Relaxed structures from a DFT study of interstitial Be at the threading mixed (a+c) dislocation in AlN (P63mc)

They can include metastable forms and reference structures, such as a clean host or a free molecule. Learned potentials proposed many of the starting structures, and made any amorphous part.

The defect in the dipole's cell (Al336BeN336, charge -2), relaxed in r2SCAN:
673
Lattice="18.421 -18.8895 1.8583 18.7425 18.8895 -2.6399 0 0 9.9566" pbc="T T T"
N 13.638 11.813 -1.609
N 21.326 8.985 -1.503
N 22.922 11.655 -1.51
Al 27.487 7.231 -1.401
N 16.779 11.737 -1.387
N 19.875 11.697 -1.367
Al 25.945 9.852 -1.252
N 21.636 14.376 -1.219
Al 26.064 4.572 -1.061
Al 24.435 7.206 -1.076
Al 13.504 9.973 -1.141
N 18.623 14.424 -1.135
N 15.654 14.498 -1.099
Al 15.107 7.219 -0.995
Al 22.885 9.871 -0.974
Al 24.483 12.521 -0.987
Al 23.023 4.526 -0.862
Al 18.257 7.221 -0.87
Al 21.366 7.205 -0.902
Al 16.666 9.925 -0.892
Al 19.798 9.897 -0.852
N 20.45 17.11 -0.894
Al 27.877 2.006 -0.816
Al 16.821 4.528 -0.805
Al 19.944 4.526 -0.781
Al 21.44 12.573 -0.769
Al 15.246 12.685 -0.792
N 17.387 17.179 -0.819
Al 24.806 1.864 -0.73
Al 18.352 12.61 -0.708
Al 31.383 1.221 -0.629
Al 18.655 1.831 -0.605
Al 21.735 1.828 -0.646
Al 34.521 1.019 -0.548
Al 20.17 15.294 -0.485
Al 17.157 15.348 -0.408
N 31.876 4.681 -0.271
Al 18.964 18.026 -0.173
Al 9.445 0.463 -0.069
Al 33.406 3.7 -0.054
N 7.09 4.408 -0.02
Al 6.566 0.785 0.075
Al 3.515 0.875 0.105
Al 13.172 -3.677 0.236
N 28.982 4.636 0.335
N 8.822 7.072 0.265
Al 5.431 3.541 0.398
N 10.395 9.859 0.363
N 10.375 4.263 0.471
N 27.439 7.247 0.478
Al 8.62 3.441 0.599
N 11.964 7.104 0.634
N 25.905 9.881 0.633
Al 11.768 -6.375 0.72
N 8.741 -4.669 0.656
Al 7.185 6.206 0.678
N 7.189 -7.279 0.815
Al 30.552 3.863 0.757
N 26.05 4.557 0.821
N 24.416 7.211 0.811
N 13.57 9.876 0.775
Al 29.017 6.39 0.899
N 15.138 7.178 0.921
N 22.862 9.89 0.918
N 24.432 12.562 0.901
Al 10.258 -9.027 0.99
N 31.184 -4.406 1.02
Al 10.289 -3.867 1.022
N 13.669 4.413 0.955
N 23.029 4.517 1.031
Al 10.359 6.13 1.02
N 18.271 7.213 1.035
N 21.365 7.206 0.994
N 16.684 9.926 1.022
N 19.795 9.909 1.048
Be 31.024 -6.063 1.069
N 32.753 -1.533 1.118
N 27.922 1.942 1.074
N 16.845 4.499 1.103
N 19.96 4.514 1.119
Al 27.476 9 1.055
N 21.404 12.603 1.128
N 15.226 12.68 1.117
Al 8.757 -6.417 1.224
N 5.863 -4.579 1.202
N 24.829 1.841 1.168
Al 11.94 8.974 1.159
N 18.333 12.631 1.198
N 29.566 -0.577 1.296
N 31.411 1.371 1.267
N 12.49 1.62 1.32
N 15.586 1.772 1.299
N 18.673 1.811 1.296
N 21.753 1.814 1.254
Al 25.983 6.339 1.308
N 23.533 -0.885 1.424
N 26.58 -0.797 1.376
N 34.526 1.06 1.355
Al 27.622 3.73 1.374
Al 13.551 6.267 1.411
Al 24.416 8.981 1.388
Al 13.635 11.677 1.43
N 20.095 15.335 1.412
Al 32.635 -3.389 1.468
N 7.813 -1.969 1.518
N 17.402 -0.907 1.54
N 20.47 -0.895 1.477
Al 12.145 3.453 1.529
Al 22.925 6.309 1.543
Al 15.095 9.001 1.493
N 17.038 15.381 1.489
N 22.252 -3.609 1.645
N 25.318 -3.588 1.622
N 28.346 -3.42 1.596
N 4.764 -1.833 1.648
N 11.31 -1.332 1.63
N 14.33 -0.986 1.624
Al 24.601 3.639 1.611
Al 16.713 6.317 1.605
Al 19.835 6.318 1.64
Al 18.231 9.017 1.62
Al 21.341 8.991 1.58
Al 22.932 11.65 1.58
N 22.321 -14.39 1.721
N 19.189 -3.605 1.709
Al 15.307 3.594 1.707
Al 21.533 3.618 1.728
Al 16.735 11.732 1.697
Al 19.859 11.688 1.714
N 18.91 18.067 1.722
N 19.208 -14.335 1.754
N 20.896 -6.317 1.822
N 24.007 -6.328 1.816
Al 7.416 -3.75 1.758
N 16.144 -3.626 1.845
Al 34.34 -0.763 1.779
Al 31.322 -0.565 1.831
N 9.415 0.491 1.794
Al 26.432 1.004 1.806
Al 18.436 3.622 1.761
N 33.383 3.781 1.818
N 16.149 -14.272 1.92
N 20.918 -11.69 1.864
N 24.064 -11.746 1.903
N 19.408 -8.995 1.938
N 22.52 -9.028 1.886
N 17.815 -6.305 1.937
N 27.177 -6.298 1.93
Al 20.251 0.915 1.933
Al 23.337 0.923 1.872
Al 29.546 1.297 1.869
Al 21.599 14.358 1.87
Al 18.864 -17.965 2.017
N 17.825 -11.647 1.981
N 25.667 -9.049 1.974
Al 4.448 -3.641 2.031
Al 28.204 -1.657 2.003
N 6.573 0.821 1.964
Al 14.112 0.846 1.999
N 3.532 0.902 2.003
Al 17.173 0.909 1.968
Al 18.538 14.397 1.956
Al 15.398 14.476 1.974
N 16.33 -8.979 2.128
N 13.142 -3.754 2.101
Al 22.047 -1.796 2.105
Al 25.128 -1.768 2.055
Al 33.027 1.996 2.085
Al 20.734 -15.292 2.242
N 14.765 -6.339 2.181
Al 18.978 -1.795 2.167
Al 11.174 0.532 2.175
Al 20.41 17.084 2.183
Al 17.667 -15.248 2.339
N 14.765 -11.607 2.263
Al 20.756 -4.507 2.317
Al 23.838 -4.505 2.282
Al 26.973 -4.435 2.274
Al 15.921 -1.817 2.265
Al 9.487 -1.468 2.342
Al 6.368 -1.011 2.307
N 5.449 3.57 2.305
Al 17.341 17.139 2.256
Al 22.465 -12.616 2.416
Al 22.471 -7.217 2.428
Al 17.707 -4.504 2.425
Al 12.887 -1.965 2.394
Al 3.285 -0.917 2.392
Al 19.367 -12.58 2.461
Al 20.967 -9.904 2.487
Al 24.089 -9.932 2.502
N 13.263 -8.975 2.457
Al 19.379 -7.202 2.493
Al 25.617 -7.205 2.478
N 8.634 3.441 2.49
N 30.422 3.739 2.525
Al 17.888 -9.882 2.615
N 30.522 -6.381 2.613
N 11.716 -6.344 2.598
Al 14.704 -4.551 2.647
N 7.201 6.21 2.586
Al 16.311 -12.54 2.662
N 11.724 -11.601 2.682
Al 27.234 -9.959 2.673
Al 16.33 -7.204 2.684
Al 28.806 -7.171 2.705
Al 8.198 1.605 2.658
Al 5.123 1.747 2.681
Al 2.046 1.808 2.708
N 10.156 -3.661 2.791
Al 31.963 4.614 2.841
N 28.954 6.365 2.779
Al 14.835 -9.858 2.888
N 10.207 -8.999 2.871
Al 30.67 -4.472 2.92
N 10.413 6.119 2.943
N 27.427 8.978 2.938
Al 13.293 -7.214 3.017
Al 7.091 4.376 3.044
Al 13.294 -12.487 3.061
N 8.699 -6.361 3.103
Al 11.708 -4.559 3.116
N 11.975 8.951 3.079
N 27.524 3.667 3.241
N 25.929 6.311 3.194
Al 11.788 -9.861 3.279
N 32.375 -3.399 3.321
N 13.584 6.246 3.322
Al 8.786 7.074 3.326
N 24.379 8.967 3.277
N 13.594 11.755 3.311
N 12.136 3.453 3.424
N 22.886 6.288 3.437
N 15.106 9.018 3.408
Al 10.327 9.852 3.442
Al 10.269 -7.254 3.467
N 24.539 3.604 3.503
Al 29.088 4.613 3.453
N 16.711 6.307 3.511
N 19.813 6.304 3.539
N 18.229 9.022 3.523
N 21.322 8.988 3.476
N 22.915 11.657 3.47
N 7.308 -3.662 3.622
N 15.29 3.57 3.614
N 21.487 3.591 3.626
Al 10.413 4.306 3.556
Al 27.486 7.23 3.577
N 19.858 11.703 3.614
N 16.731 11.765 3.608
N 34.274 -0.756 3.661
N 31.321 -0.591 3.707
N 26.39 0.969 3.706
N 18.404 3.598 3.665
Al 11.942 7.139 3.696
Al 25.944 9.852 3.727
Al 8.857 -4.628 3.777
N 20.206 0.884 3.833
N 23.287 0.894 3.773
N 29.517 1.264 3.76
N 18.556 14.427 3.85
N 21.612 14.378 3.761
N 18.879 -17.934 3.918
Al 7.234 -7.263 3.914
N 4.371 -3.592 3.921
N 28.178 -1.676 3.911
N 14.086 0.807 3.894
N 17.137 0.874 3.867
Al 26.065 4.571 3.917
Al 24.435 7.206 3.902
Al 13.498 9.948 3.865
N 15.412 14.553 3.892
N 21.999 -1.825 4.006
N 25.081 -1.792 3.959
N 11.154 0.557 4.049
N 33.016 2.032 3.966
Al 13.644 4.468 4.017
Al 15.107 7.213 3.993
Al 22.883 9.872 4.005
Al 24.479 12.521 3.993
N 20.747 -15.267 4.144
N 18.93 -1.829 4.065
Al 23.024 4.524 4.117
Al 18.255 7.225 4.109
Al 21.365 7.207 4.077
Al 16.657 9.936 4.088
Al 19.794 9.901 4.128
N 20.438 17.109 4.082
N 17.67 -15.218 4.233
N 20.708 -4.533 4.214
N 23.784 -4.533 4.184
N 26.858 -4.492 4.181
N 15.877 -1.858 4.16
Al 32.674 -1.706 4.192
N 9.431 -1.37 4.241
N 6.309 -0.957 4.209
Al 24.814 1.855 4.247
Al 27.883 2.001 4.163
Al 16.822 4.527 4.175
Al 19.945 4.527 4.197
Al 21.43 12.573 4.211
Al 15.147 12.696 4.196
N 17.37 17.181 4.154
N 22.468 -12.601 4.318
N 22.436 -7.234 4.329
Al 5.868 -4.6 4.303
N 17.654 -4.535 4.317
N 12.868 -2.022 4.272
N 3.227 -0.869 4.29
Al 31.387 1.198 4.342
Al 21.738 1.827 4.332
Al 18.326 12.611 4.28
N 19.36 -12.563 4.356
N 20.948 -9.903 4.385
N 24.078 -9.942 4.41
N 19.34 -7.215 4.387
N 25.57 -7.243 4.386
Al 26.586 -0.8 4.449
Al 29.554 -0.566 4.399
Al 34.495 0.985 4.42
Al 12.493 1.694 4.391
Al 15.572 1.807 4.374
Al 18.656 1.831 4.374
N 16.293 -12.516 4.547
N 17.859 -9.877 4.506
N 14.636 -4.589 4.529
Al 23.528 -0.873 4.503
N 8.148 1.666 4.548
Al 20.135 15.295 4.489
Al 17.052 15.352 4.534
Al 17.388 -17.025 4.645
N 27.227 -10.005 4.59
N 28.694 -7.277 4.624
N 16.28 -7.219 4.571
N 29.896 -4.527 4.647
Al 7.757 -2.042 4.619
Al 17.391 -0.883 4.619
Al 20.459 -0.88 4.557
N 2.001 1.849 4.607
N 5.082 1.792 4.579
Al 22.243 -3.596 4.724
Al 25.312 -3.573 4.701
Al 28.345 -3.481 4.658
Al 4.728 -1.863 4.728
Al 11.284 -1.206 4.728
Al 14.32 -0.941 4.701
N 31.878 4.675 4.707
Al 19.244 -14.369 4.837
Al 22.342 -14.415 4.796
N 14.793 -9.863 4.773
Al 19.183 -3.59 4.791
Al 18.953 18.022 4.804
N 13.252 -12.494 4.937
Al 20.935 -11.7 4.943
N 13.231 -7.241 4.9
Al 20.894 -6.305 4.899
Al 23.994 -6.315 4.882
Al 16.147 -3.601 4.932
Al 9.444 0.463 4.91
Al 33.407 3.689 4.923
Al 16.207 -14.313 5.012
Al 24.06 -11.751 4.972
Al 19.423 -8.992 5.02
Al 22.52 -9.022 4.961
Al 25.647 -9.039 5.043
Al 17.825 -6.294 5.022
Al 27.116 -6.274 4.969
N 11.619 -4.639 4.982
N 7.089 4.409 4.958
Al 17.861 -11.662 5.068
Al 6.564 0.786 5.053
Al 3.511 0.874 5.084
N 11.738 -9.882 5.16
Al 16.36 -8.978 5.218
Al 30.251 -6.332 5.22
Al 13.171 -3.677 5.215
N 8.818 7.077 5.242
N 10.208 -7.285 5.345
Al 14.788 -6.321 5.276
N 28.988 4.631 5.314
N 10.376 9.862 5.336
Al 14.822 -11.629 5.358
Al 5.429 3.541 5.377
N 10.375 4.268 5.45
N 27.441 7.245 5.457
Al 13.307 -8.99 5.552
N 8.736 -4.67 5.635
Al 8.62 3.443 5.579
N 11.962 7.12 5.613
N 25.905 9.879 5.611
Al 11.767 -6.376 5.699
Al 30.559 3.846 5.734
Al 7.184 6.207 5.658
Al 11.784 -11.631 5.781
N 7.186 -7.279 5.794
N 26.049 4.558 5.799
N 24.415 7.211 5.789
N 13.508 9.991 5.78
N 13.668 4.421 5.934
Al 29.02 6.386 5.876
N 15.12 7.21 5.902
N 22.86 9.889 5.896
N 24.431 12.561 5.879
Al 10.257 -9.027 5.969
Al 10.286 -3.87 6
N 23.028 4.518 6.008
Al 10.358 6.137 5.999
N 18.265 7.22 6.011
N 21.362 7.207 5.972
Al 27.476 8.998 6.033
N 16.67 9.94 5.992
N 19.788 9.91 6.027
N 32.736 -1.54 6.103
N 24.826 1.843 6.143
N 27.922 1.946 6.053
N 16.84 4.509 6.082
N 19.958 4.517 6.097
N 21.4 12.601 6.107
N 15.167 12.726 6.106
Al 8.755 -6.418 6.204
N 5.854 -4.579 6.182
N 31.401 1.388 6.235
N 21.752 1.816 6.231
Al 11.915 9 6.151
N 18.316 12.634 6.182
N 26.57 -0.796 6.337
N 29.55 -0.559 6.281
N 34.516 1.069 6.322
N 12.49 1.622 6.298
N 15.586 1.776 6.277
N 18.672 1.814 6.275
Al 25.983 6.34 6.286
N 23.53 -0.882 6.4
Al 27.622 3.733 6.351
Al 13.545 6.278 6.392
Al 24.415 8.981 6.367
Al 13.426 11.883 6.406
N 20.112 15.338 6.383
N 17.087 15.402 6.427
N 17.342 -16.989 6.54
N 28.296 -3.4 6.549
N 7.81 -1.97 6.496
N 17.402 -0.906 6.518
N 20.468 -0.893 6.455
Al 12.145 3.457 6.506
Al 22.924 6.31 6.521
Al 15.06 9.056 6.467
Al 30.012 -4.206 6.611
N 22.249 -3.606 6.624
N 25.314 -3.576 6.604
N 4.758 -1.833 6.626
N 11.311 -1.33 6.609
N 14.33 -0.985 6.603
Al 24.599 3.64 6.588
Al 16.702 6.333 6.582
Al 19.831 6.321 6.617
Al 18.219 9.025 6.597
Al 21.337 8.992 6.559
Al 22.931 11.649 6.559
N 22.319 -14.39 6.699
N 19.204 -14.339 6.732
Al 7.41 -3.75 6.736
N 19.188 -3.604 6.687
Al 32.385 -3.32 6.663
Al 34.33 -0.755 6.732
Al 15.305 3.599 6.686
Al 18.432 3.627 6.739
Al 21.531 3.62 6.705
Al 16.696 11.737 6.663
Al 19.85 11.688 6.693
N 18.928 18.072 6.7
N 20.917 -11.691 6.842
N 20.892 -6.316 6.799
N 23.997 -6.326 6.788
N 16.144 -3.626 6.823
Al 31.309 -0.564 6.798
N 9.414 0.491 6.772
Al 26.427 1.008 6.776
N 33.382 3.782 6.797
Al 21.608 14.358 6.845
N 16.147 -14.276 6.897
N 24.062 -11.745 6.881
N 19.407 -8.995 6.916
N 22.518 -9.028 6.864
N 17.814 -6.305 6.915
N 27.122 -6.267 6.871
N 6.571 0.821 6.942
Al 17.172 0.91 6.946
Al 20.249 0.917 6.911
Al 23.334 0.927 6.85
Al 29.546 1.314 6.855
Al 18.563 14.405 6.92
Al 18.855 -17.97 6.997
N 17.823 -11.649 6.959
N 25.662 -9.045 6.955
Al 4.435 -3.641 7.009
Al 25.119 -1.757 7.038
Al 28.176 -1.61 6.982
Al 14.112 0.847 6.977
N 3.529 0.901 6.981
Al 15.53 14.49 6.979
N 16.33 -8.98 7.107
N 13.143 -3.753 7.079
Al 18.977 -1.794 7.145
Al 22.044 -1.794 7.084
Al 33.024 1.998 7.065
Al 20.731 -15.293 7.221
N 14.765 -11.609 7.242
N 14.765 -6.339 7.159
N 30.282 -6.144 7.193
Al 15.921 -1.816 7.243
Al 11.173 0.533 7.153
Al 17.367 17.147 7.23
Al 20.422 17.083 7.161
Al 17.661 -15.257 7.315
Al 20.754 -4.506 7.296
Al 23.832 -4.502 7.26
Al 26.928 -4.432 7.281
Al 9.486 -1.467 7.319
Al 6.365 -1.012 7.285
N 5.449 3.57 7.283
Al 19.365 -12.582 7.439
Al 22.464 -12.616 7.395
N 13.263 -8.976 7.435
Al 22.466 -7.216 7.407
Al 17.706 -4.503 7.404
Al 12.887 -1.965 7.372
Al 3.278 -0.918 7.369
Al 20.965 -9.905 7.466
Al 24.086 -9.931 7.484
Al 19.377 -7.202 7.471
Al 25.6 -7.198 7.466
N 8.633 3.441 7.468
N 30.421 3.74 7.505
Al 16.31 -12.543 7.64
Al 17.887 -9.883 7.593
N 11.716 -6.345 7.576
Al 14.705 -4.551 7.625
Al 8.197 1.605 7.636
N 7.202 6.21 7.565
N 11.726 -11.603 7.66
Al 27.227 -9.954 7.672
Al 16.33 -7.204 7.662
Al 28.733 -7.123 7.709
Al 5.121 1.747 7.659
Al 2.043 1.807 7.686
N 10.207 -9 7.849
N 10.157 -3.661 7.769
Al 31.961 4.617 7.818
N 28.955 6.366 7.756
Al 14.835 -9.86 7.867
N 10.415 6.121 7.92
N 27.428 8.979 7.915
Al 13.295 -12.492 8.038
Al 13.293 -7.214 7.995
Al 7.091 4.377 8.022
N 8.699 -6.363 8.081
Al 11.71 -4.559 8.094
N 11.976 8.964 8.062
N 27.523 3.671 8.217
N 25.929 6.313 8.172
Al 11.788 -9.863 8.257
N 13.583 6.25 8.301
Al 8.79 7.08 8.305
N 24.381 8.967 8.255
Al 10.269 -7.255 8.445
N 12.137 3.454 8.401
Al 29.087 4.615 8.43
N 22.887 6.289 8.415
N 15.113 9.025 8.37
Al 10.344 9.931 8.395
N 24.536 3.609 8.48
Al 10.414 4.308 8.533
N 16.711 6.308 8.486
N 19.814 6.302 8.517
N 18.236 9.014 8.5
N 7.311 -3.663 8.6
N 32.548 -3.274 8.567
N 34.339 -0.695 8.624
N 15.289 3.571 8.592
N 18.403 3.599 8.642
N 21.486 3.592 8.604
N 31.338 -0.561 8.677
N 26.376 0.989 8.678
N 29.521 1.282 8.746
Al 11.94 7.15 8.672
Al 8.859 -4.628 8.754
N 17.136 0.874 8.845
N 20.204 0.885 8.811
N 23.283 0.896 8.752
N 18.874 -17.936 8.897
Al 7.235 -7.264 8.892
N 4.377 -3.593 8.897
N 25.076 -1.783 8.941
N 28.124 -1.589 8.867
N 14.086 0.808 8.872
N 18.93 -1.829 9.043
N 21.997 -1.824 8.984
N 11.155 0.558 9.027
N 33.023 2.042 8.952
Al 13.644 4.47 8.994
N 20.747 -15.267 9.122
N 15.877 -1.858 9.138
N 17.668 -15.217 9.208
N 20.713 -4.532 9.192
N 23.799 -4.527 9.161
N 26.92 -4.463 9.177
Al 30.87 -3.86 9.24
N 12.868 -2.022 9.25
Al 32.777 -1.54 9.2
N 9.433 -1.37 9.218
N 6.312 -0.957 9.186
N 19.36 -12.562 9.334
N 22.469 -12.6 9.297
N 22.436 -7.229 9.308
Al 5.872 -4.601 9.28
N 17.656 -4.535 9.295
N 3.234 -0.869 9.267
N 20.95 -9.902 9.364
N 24.082 -9.937 9.39
N 19.34 -7.214 9.366
N 25.563 -7.22 9.374
Al 26.561 -0.766 9.442
Al 29.554 -0.558 9.37
Al 12.493 1.695 9.368
Al 15.572 1.808 9.352
N 16.293 -12.516 9.526
N 17.86 -9.877 9.484
N 28.638 -7.261 9.541
N 16.28 -7.219 9.549
N 14.637 -4.589 9.507
Al 20.458 -0.88 9.535
Al 23.523 -0.871 9.484
N 8.149 1.666 9.526
Al 17.383 -17.024 9.618
N 27.232 -10.006 9.579
Al 7.759 -2.042 9.596
Al 17.391 -0.883 9.598
N 5.085 1.793 9.557
N 2.007 1.851 9.584
Al 22.251 -3.595 9.702
Al 25.335 -3.569 9.685
Al 28.383 -3.365 9.68
Al 4.732 -1.863 9.705
Al 11.285 -1.205 9.705
Al 14.32 -0.941 9.679
Al 19.243 -14.369 9.815
Al 22.342 -14.414 9.774
N 14.793 -9.862 9.751
Al 19.186 -3.589 9.769
N 13.252 -12.492 9.915
Al 20.936 -11.699 9.921
Al 22.523 -9.019 9.939
N 13.232 -7.241 9.878
Al 20.894 -6.304 9.878
Al 23.995 -6.308 9.866
Al 16.149 -3.601 9.91
Al 16.206 -14.313 9.99
Al 17.862 -11.661 10.046
Al 24.063 -11.747 9.95
Al 19.424 -8.991 9.998
Al 25.659 -9.025 10.017
Al 17.825 -6.293 10
Al 27.164 -6.277 9.966
N 11.621 -4.638 9.96
N 11.739 -9.881 10.138
Al 16.361 -8.978 10.196
Al 14.822 -11.629 10.336
N 10.21 -7.285 10.323
Al 14.788 -6.321 10.254
Al 13.307 -8.989 10.531
Al 11.785 -11.63 10.759
N 17.357 -16.973 11.517
